First-principles data

Crystal	Case	Functional	Remark	Shear DW energy (FK model) [eV/nm]	Energy per unit length of a tensile strain soliton (FK model) [eV/nm]	FK-model width of a tensile domain boundary [nm]
an antiparallel bilayer of ZrSe2 sliding from AbC AcB to AbC BaC stacking	under a vertical pressure of 2 GPa, sites lettered from the bottom, anions in capitals	optB86b-vdW	not checked against measurements; sensitive to the choice of valence shells	0.850	1.337	4.96
a bilayer of α-In2Se3 (fourfold side down) on α-In2Se3 (fourfold side up) sliding from AcBbA BcCaB to AcBbA CaAbC stacking	under a vertical pressure of 0.5 GPa, sites lettered from the bottom, anions in capitals	optB86b-vdW	not checked against measurements; a layer's own planes slip at some shifts, so it may keep its form only by symmetry; sensitive to the choice of valence shells	0.708	1.287	5.48
2L-PtS2 (antiparallel, AbC AcB → AbC BaC sliding)	under a normal load of 8 GPa, stacking sequence read from the bottom, uppercase = anion	r2SCAN+rVV10	not checked against measurements	1.690	2.811	2.92
2L-HfSe2 (antiparallel, AbC AcB → AbC BaC sliding)	biaxial strain of +2%, stacking sequence read from the bottom up, capital letters denote anions	rev-vdW-DF2	not checked against measurements; sensitive to the choice of valence shells	0.630	0.963	6.67
2L-PtSe2 (antiparallel, AbC AcB → AbC BaC sliding)	site letters run upward through the stack, cations lowercase and anions uppercase	rev-vdW-DF2	not checked against measurements; sensitive to the choice of valence shells	0.922	1.535	4.49
0°-aligned MoSe2 bilayer undergoing interlayer slip from AbA-BcB to AbA-CaC stacking	under a normal load of 1 GPa, stacking sequence read from the bottom, uppercase = anion	r2SCAN+rVV10	not checked against measurements	1.030	1.662	5.51
a parallel bilayer of WSe2 sliding from AbA BcB to AbA CaC stacking	under a vertical pressure of 0.5 GPa, sites lettered from the bottom, anions in capitals	optB86b-vdW	not checked against measurements; sensitive to the choice of valence shells	1.029	1.608	5.91
parallel two-layer InSe with the top layer sliding from BccB to CaaC over an AbbA bottom layer	site letters run upward through the stack, cations lowercase and anions uppercase	r2SCAN+rVV10	not checked against measurements	0.653	1.097	6.07